First-principles data

| compound | symmetry | case | method | (+1/0) thermodynamic transition level above the valence band edge [eV] | (+1/0) thermodynamic transition level below the conduction band edge [eV] | (0/-1) thermodynamic transition level above the valence band edge [eV] | (0/-1) thermodynamic transition level below the conduction band edge [eV] |
|---|---|---|---|---|---|---|---|
| BaSe3 | P-421m | Sb on Se's site, site 2c at 0 0.5 0.17 | HSE06 hybrid DFT | 0.51 | 1.40 | 0.95 | 0.96 |